Computed values

the product complex of the gas-phase ligand exchange Ta((CH3)3CN)(N(CH3)2)3 + SiH2Cl2 → Ta((CH3)3CN)(N(CH3)2)2Cl + SiH2ClN(CH3)2, singlet
functional: PBE0-D3(BJ)//ωB97X-D3(BJ)
remark: not checked against measurements
relative enthalpy at 298 K (vs. separated reactants): -136.8 kJ/mol

a bilayer of GaSe-type Ga2SSe (Se-Ga-Ga-S from the bottom) on PtSe2 in AbC AccA stacking, sites lettered from the bottom, anions in capitals, strained to a common lattice
functional: rev-vdW-DF2 with spin-orbit coupling
remark: not checked against measurements
E_VBM relative to the top-surface vacuum level, at k = Γ + 0.25(K − Γ): -5.596 eV
projected weight of the highest-energy valence band state on layer 1 from the bottom: 73 %
projected weight of the highest-energy valence band state on layer 2 from the bottom: 27 %
energy of the conduction band bottom at 0.48 of the Γ-to-M distance, measured from the vacuum level above: -4.533 eV
layer 1 contribution to the CBM (layers counted from the bottom): 93 %
layer 2 contribution to the CBM (layers counted from the bottom): 7 %

amorphous In-Ga-O with In:Ga = 1:2, In atom (bonded to 4 O; to 5 O without the defect; 2.53 Å from the defect) at an O vacancy (charge 0; the missing O was bonded to 2 In and 1 Ga; nearest metals In at 1.8 Å, Ga at 1.8 Å, In at 2.5 Å, Ga at 3.6 Å and Ga at 3.6 Å)
functional: DFT-r2SCAN
remark: such values missed their lab check, which had only other elements; a learned potential made the glass
nuclear quadrupole interaction constant C_Q(¹¹⁵In): -335 MHz
electric field gradient asymmetry parameter: 0.79

short-circuited Cu(001)/Hf0.5Zr0.5O2(001)/Cu(001) capacitor with the film in the ferroelectric Pca2_1 phase, 8 cation layers thick, ordered alloy, fcc Cu strained to match the film, abrupt interfaces, single domain, polarization relative to cubic fluorite
functional: LDA on r2SCAN+rVV10 geometries
remark: the same calculation in HSE06 missed its lab check
Φn (P pointing away from the interface): 1.48 eV
Schottky barrier for electrons ΦBn (P toward the contact): 1.80 eV
p-type SBH (polarization away from the interface): 2.50 eV
hole Schottky barrier height with polarization pointing toward the interface: 2.18 eV